DFT results

* Ca$_{2}$VO$_{4}$Cl [Pbcm, orthorhombic], vanadium-on-calcium antisite, site 4d at 0.36 0.53 0.25: r2SCAN with HSE06 band edges (3+/2+) defect level above the top of the valence band 0.42 eV
* CrGeOS [P1]: r2SCAN shifted to the HSE06 gap long-wavelength limit of the optical refractive index n$_{∞}$ 2.84, ion-clamped dielectric constant 8.13, index of refraction n for 589 nm light 2.64, double refraction at long wavelengths 0.675, refractive-index anisotropy at 589 nm 0.592, threshold energy for direct absorption of 1 per micrometer 1.74 eV